Simulation summary

1. 4H-silicon carbide, F_C-Vac_C complex, polytype: 4H, charge: 0, electron spin: 1/2, sites: quasi-cubic C + quasi-cubic C, symmetry: ~C1: PBEsol on HSE06 geometries integrated spin density summed over all C sites 0.23 electrons, integrated spin density summed over all F sites 0.09 electrons, integrated spin density summed over all Si sites 0.68 electrons
2. diamond cubic Si (Fd-3m), interstitial C next to interstitial F, charge 0, spin 1/2, about Cs symmetry: DD-PBE0 on HSE06 geometries (remark: sensitive to the k-mesh) integrated spin density summed over all C sites 0.51 electrons, integrated spin density summed over all F sites 0.00 electrons, integrated spin density summed over all Si sites 0.49 electrons
3. alpha-quartz silica (P3_221, #154), C_O defect, q = 0, S = 1, approximate C1 symmetry: r2SCAN on HSE06 geometries integrated spin density summed over all C sites 1.70 electrons, integrated spin density summed over all O sites 0.22 electrons, integrated spin density summed over all Si sites 0.08 electrons